Task: estimate the PBEsol + Landauer transport result for the Σ37 (750)[001] symmetric tilt grain boundary in fcc Al (remark: the same calculation in r2SCAN missed its lab check).
Answer: specific resistance 0.332 fΩ m², mean electron reflection probability 32.7 % and Landauer conductance per area 0.9857 ×10¹⁵ S/m²

Task: estimate the LAK + Landauer transport result for a rock-salt TiN(001) barrier layer of 4 atomic planes between fcc Rh(111) leads (listed from the bottom up, matched at 16:11:16 surface cells, strained by up to 1.6%, each crystal's close-packed rows turned from the last one's by 4° then 4°, the two leads twinned) (remark: the same calculation in r2SCAN missed its lab check on sharp joins of pure metals; an idealized interface).
Answer: specific resistance 2.69 fΩ m², mean electron reflection probability 85.7 % and Landauer conductance per area 0.3187 ×10¹⁵ S/m²

Q: What does r²SCAN + Landauer transport give for the Σ31 (651)[-111] symmetric tilt grain boundary in fcc Rh (remark: this method missed its lab check; may not be converged)?
A: The specific resistance is 0.330 fΩ m², the mean electron reflection probability is 43.4 % and the Landauer conductance per area is 1.313 ×10¹⁵ S/m².

Task: estimate the r²SCAN + Landauer transport result for the fcc Cu(111)/ThSi2-type LaSi2(100) interface (listed from the bottom up, matched at 22:2 surface cells, strained by up to 2.5%, each crystal's close-packed rows turned from the last one's by 12°) (remark: this method missed its lab check on sharp joins of pure metals; an idealized interface).
Answer: specific resistance 1.47 fΩ m², mean electron reflection probability (incident from the lower Cu) 69.4 %, mean electron reflection probability (incident from the upper LaSi2) 31.4 % and Landauer conductance per area 0.3420 ×10¹⁵ S/m²

Q: What does r²SCAN + Landauer transport give for the asymmetric 43.2° grain boundary (5 -8 4)/(-10 -2 1) (Σ35) in L12 Al3Sc (remark: this method missed its lab check on pure metals' clean boundaries; a form of nearly equal energy has another resistance)?
A: The specific resistance is 1.85 fΩ m², the mean electron reflection probability (incident from the (5 -8 4) grain) is 50.5 %, the mean electron reflection probability (incident from the (-10 -2 1) grain) is 52.4 % and the Landauer conductance per area is 0.2779 ×10¹⁵ S/m².

Q: What does PBEsol + Landauer transport give for the Σ43 (335)[1-10] symmetric tilt grain boundary in CsCl-type NiAl (remark: the same calculation in r2SCAN missed its lab check on pure metals' clean boundaries; a lower structure may exist; may depend on the cell's size)?
A: The specific resistance is 0.484 fΩ m², the mean electron reflection probability is 34.0 % and the Landauer conductance per area is 0.7016 ×10¹⁵ S/m².

Task: estimate the LDA + Landauer transport result for the (30-32) twin boundary in WC-type TaN (remark: the same calculation in r2SCAN missed its lab check on pure metals' clean boundaries; a lower structure may exist; sensitive to the cell, as the crystal has few channels; its magnetic state is unsure).
Answer: specific resistance 87.7 fΩ m², mean electron reflection probability 79.4 % and Landauer conductance per area 0.009052 ×10¹⁵ S/m²

Task: estimate the r²SCAN + Landauer transport result for the Si-terminated fluorite CoSi2(111) / about 10 Å of melt-quenched TaN / Si-terminated fluorite CoSi2(111) junction (mean of 3 small samples, listed from the bottom up, close-packed rows parallel, the two leads aligned) (remark: this method missed its lab check on sharp joins of pure metals; a learned potential made the glass).
Answer: specific resistance 6.00 fΩ m²

Task: estimate the LAK + Landauer transport result for the Σ21 (4-21)[11-2] symmetric tilt grain boundary in bcc Mo (remark: the same calculation in r2SCAN missed its lab check).
Answer: specific resistance 1.01 fΩ m², mean electron reflection probability 54.1 % and Landauer conductance per area 0.5343 ×10¹⁵ S/m²

Task: estimate the r²SCAN + Landauer transport result for an asymmetric 70° grain boundary in hexagonal close-packed ruthenium with boundary planes (10 -6 -4 1)/(8 -6 -2 -9) (remark: this method missed its lab check).
Answer: specific resistance 0.760 fΩ m², mean electron reflection probability (incident from the (10 -6 -4 1) grain) 51.6 %, mean electron reflection probability (incident from the (8 -6 -2 -9) grain) 57.4 % and Landauer conductance per area 0.7176 ×10¹⁵ S/m²

Q: What does LAK + Landauer transport give for the fcc Cu(111) / about 5 Å of melt-quenched TaN / fcc Cu(111) junction (the lowest in energy of 3 small samples, listed from the bottom up, close-packed rows parallel, the two leads aligned) (remark: the same calculation in r2SCAN missed its lab check on sharp joins of pure metals; a learned potential made the glass; the film has reacted with the leads)?
A: The specific resistance is 2.16 fΩ m², the mean electron reflection probability is 70.7 % and the Landauer conductance per area is 0.3270 ×10¹⁵ S/m².

Q: What does PBEsol + Landauer transport give for the Mo-terminated A15 Mo3Al(001) / 7 atomic planes of N-terminated rock-salt TiN(111) / Mo-terminated A15 Mo3Al(001) junction (listed from the bottom up, matched at 3:10:3 surface cells, strained by up to 3.1%, close-packed rows parallel) (remark: the same calculation in r2SCAN missed its lab check on sharp joins of pure metals; an idealized interface; may not be converged; a lower structure may exist)?
A: The specific resistance is 4.85 fΩ m², the mean electron reflection probability is 73.8 % and the Landauer conductance per area is 0.1522 ×10¹⁵ S/m².

Q: What does PBEsol+SOC + Landauer transport give for the bcc W(001) / 8.3 O atoms per nm² / bcc W(001) junction (listed from the bottom up, close-packed rows parallel) (remark: the same calculation in r2SCAN missed its lab check on sharp joins of pure metals; an idealized interface; a lower structure may exist)?
A: The specific resistance is 1.50 fΩ m², the mean electron reflection probability is 55.2 % and the Landauer conductance per area is 0.3673 ×10¹⁵ S/m².

Task: estimate the PBEsol+SOC + Landauer transport result for the Al-substituted (Ir site) asymmetric 52.2° Σ75 (3 -4 0)/(2 -11 10) boundary in IrAl (CsCl type) (lowest arrangement found, 5.95 antisite atoms per nm²) (remark: the same calculation in r2SCAN missed its lab check on pure metals' clean boundaries; a lower structure may exist; may not be converged).
Answer: specific resistance 13.3 fΩ m², mean electron reflection probability (incident from the (3 -4 0) grain) 80.2 %, mean electron reflection probability (incident from the (2 -11 10) grain) 80.4 % and Landauer conductance per area 0.06034 ×10¹⁵ S/m²

Task: estimate the r²SCAN + Landauer transport result for the CsCl-type RhAl(110) / 8 N atoms per nm² / CsCl-type RhAl(110) junction (listed from the bottom up, close-packed rows parallel) (remark: this method missed its lab check on sharp joins of pure metals; an idealized interface).
Answer: specific resistance 3.40 fΩ m², mean electron reflection probability 58.4 % and Landauer conductance per area 0.1720 ×10¹⁵ S/m²

Task: estimate the LAK + Landauer transport result for the hcp Ru(0001) / W-terminated W5Si3-type W5Si3(110) junction (listed from the bottom up, matched at 16:3 surface cells, strained by up to 0.9%, each crystal's close-packed rows turned from the last one's by 9°) (remark: the same calculation in r2SCAN missed its lab check on sharp joins of pure metals; an idealized interface; may not be converged; a lower structure may exist).
Answer: specific resistance 2.30 fΩ m², mean electron reflection probability (incident from the lower Ru) 83.9 %, mean electron reflection probability (incident from the upper W5Si3) 41.7 % and Landauer conductance per area 0.2735 ×10¹⁵ S/m²

Q: What does r²SCAN + Landauer transport give for Ir (fcc) GB Σ9 (11 11 -1)/(-1-11) (asymmetric tilt about [1-10]) (remark: this method missed its lab check; may not be converged)?
A: The specific resistance is 0.594 fΩ m², the mean electron reflection probability (incident from the (11 11 -1) grain) is 55.0 %, the mean electron reflection probability (incident from the (-1-11) grain) is 52.2 % and the Landauer conductance per area is 0.9026 ×10¹⁵ S/m².

Task: estimate the PBEsol + Landauer transport result for the fcc Cu(001) / fcc Ir(001) interface (listed from the bottom up, matched at 10:9 surface cells, strained by up to 1%, each crystal's close-packed rows turned from the last one's by 18°) (remark: the same calculation in r2SCAN missed its lab check; an idealized interface).
Answer: specific resistance 0.841 fΩ m², mean electron reflection probability (incident from the lower Cu) 40.9 %, mean electron reflection probability (incident from the upper Ir) 68.8 % and Landauer conductance per area 0.6515 ×10¹⁵ S/m²

Q: What does LAK + Landauer transport give for the 52° asymmetrical (-8 -3 1)//(4 1 1) grain boundary of CuAl2 (θ phase) (remark: the same calculation in r2SCAN missed its lab check on pure metals' clean boundaries)?
A: The specific resistance is 1.10 fΩ m², the mean electron reflection probability (incident from the (-8 -3 1) grain) is 50.0 %, the mean electron reflection probability (incident from the (4 1 1) grain) is 50.5 % and the Landauer conductance per area is 0.4566 ×10¹⁵ S/m².

Q: What does PBEsol+SOC + Landauer transport give for the Σ3 (11-1)/(-1-15)[1-10] asymmetric tilt grain boundary in rock-salt TaC (remark: the same calculation in r2SCAN missed its lab check on pure metals' clean boundaries)?
A: The specific resistance is 2.66 fΩ m², the mean electron reflection probability (incident from the (11-1) grain) is 75.4 %, the mean electron reflection probability (incident from the (-1-15) grain) is 72.5 % and the Landauer conductance per area is 0.2784 ×10¹⁵ S/m².

Q: What does PBEsol+SOC + Landauer transport give for the Σ19 (32-50) twin boundary in WC-type WC (remark: the same calculation in r2SCAN missed its lab check on pure metals' clean boundaries)?
A: The specific resistance is 10.6 fΩ m², the mean electron reflection probability is 74.3 % and the Landauer conductance per area is 0.06992 ×10¹⁵ S/m².

Task: estimate the PBEsol+SOC + Landauer transport result for the (21-33) twin boundary in hcp Hf (remark: the same calculation in r2SCAN missed its lab check).
Answer: specific resistance 2.21 fΩ m², mean electron reflection probability 53.9 % and Landauer conductance per area 0.2440 ×10¹⁵ S/m²

Q: What does PBEsol+SOC + Landauer transport give for the (334)/[1-10] STGB in C11b WSi2 (remark: the same calculation in r2SCAN missed its lab check on pure metals' clean boundaries; sensitive to the cell, as the crystal has few channels)?
A: The specific resistance is 15.3 fΩ m², the mean electron reflection probability is 69.1 % and the Landauer conductance per area is 0.04522 ×10¹⁵ S/m².

Task: estimate the PBEsol + Landauer transport result for the bcc Mo(110) / 3 atomic planes of Ta-terminated rock-salt TaN(111) / CsCl-type NiAl(110) junction (listed from the bottom up, matched at 6:5:4 surface cells, strained by up to 3.6%, each crystal's close-packed rows turned from the last one's by 19° then 25°) (remark: the same calculation in r2SCAN missed its lab check on sharp joins of pure metals; an idealized interface).
Answer: specific resistance 2.00 fΩ m², mean electron reflection probability (incident from the lower Mo) 70.3 %, mean electron reflection probability (incident from the upper NiAl) 67.6 % and Landauer conductance per area 0.3446 ×10¹⁵ S/m²

Q: What does LAK + Landauer transport give for the Al-rich antiphase boundary formed on (1 0 0) between domains of CsCl-type RuAl displaced by 1/2[1 -1 1] (remark: the same calculation in r2SCAN missed its lab check on pure metals' clean boundaries)?
A: The specific resistance is 1.88 fΩ m², the mean electron reflection probability is 70.3 % and the Landauer conductance per area is 0.3737 ×10¹⁵ S/m².

Task: estimate the PBEsol + Landauer transport result for the bcc W(110) / 4 atomic planes of hcp Ti(0001) / hcp Ru(0001) junction (listed from the bottom up, matched at 10:9:12 surface cells, strained by up to 3.8%, each crystal's close-packed rows turned from the last one's by 0° then 29°) (remark: the same calculation in r2SCAN missed its lab check on sharp joins of pure metals; an idealized interface).
Answer: specific resistance 3.04 fΩ m², mean electron reflection probability (incident from the lower W) 70.6 %, mean electron reflection probability (incident from the upper Ru) 85.1 % and Landauer conductance per area 0.2558 ×10¹⁵ S/m²

Task: estimate the r²SCAN + Landauer transport result for the Σ99 (557)[1-10] symmetric tilt grain boundary in fcc Cu (remark: this method missed its lab check; a lower structure may exist; may depend on the cell's size).
Answer: specific resistance 0.116 fΩ m², mean electron reflection probability 11.4 % and Landauer conductance per area 0.9879 ×10¹⁵ S/m²

Task: estimate the LAK + Landauer transport result for the Σ13 (431)[-111] symmetric tilt grain boundary in bcc V (remark: the same calculation in r2SCAN missed its lab check).
Answer: specific resistance 0.574 fΩ m², mean electron reflection probability 53.8 % and Landauer conductance per area 0.9384 ×10¹⁵ S/m²

Task: estimate the PBEsol + Landauer transport result for the Σ5 (001) twist grain boundary in rock-salt ZrN (remark: the same calculation in r2SCAN missed its lab check on pure metals' clean boundaries).
Answer: specific resistance 1.25 fΩ m², mean electron reflection probability 56.7 % and Landauer conductance per area 0.4547 ×10¹⁵ S/m²

Task: estimate the PBEsol + Landauer transport result for the N-terminated rock-salt TaN(111) / fcc Ir(111) junction (listed from the bottom up, matched at 3:4 surface cells, strained by up to 0.5%, each crystal's close-packed rows turned from the last one's by 30°) (remark: the same calculation in r2SCAN missed its lab check on sharp joins of pure metals; an idealized interface).
Answer: specific resistance 1.73 fΩ m², mean electron reflection probability (incident from the lower TaN) 74.0 %, mean electron reflection probability (incident from the upper Ir) 77.1 % and Landauer conductance per area 0.4368 ×10¹⁵ S/m²

Task: estimate the PBEsol + Landauer transport result for the Σ11 (441)/(-2-25)[1-10] asymmetric tilt grain boundary in fcc Au (remark: the same calculation in r2SCAN missed its lab check; a lower structure may exist; may depend on the cell's size).
Answer: specific resistance 0.207 fΩ m², mean electron reflection probability (incident from the (441) grain) 16.4 %, mean electron reflection probability (incident from the (-2-25) grain) 14.6 % and Landauer conductance per area 0.7456 ×10¹⁵ S/m²

Q: What does PBEsol + Landauer transport give for the Mo/MoO2/Mo sandwich with bcc (110) leads and ~7 Å of melt-quenched MoO2 (the lowest in energy of 3 small samples, listed from the bottom up, close-packed rows parallel) (remark: the same calculation in r2SCAN missed its lab check on sharp joins of pure metals; a learned potential made the glass; the film has reacted with the leads; its magnetic state is unsure)?
A: The specific resistance is 6.15 fΩ m², the mean electron reflection probability is 88.0 % and the Landauer conductance per area is 0.1430 ×10¹⁵ S/m².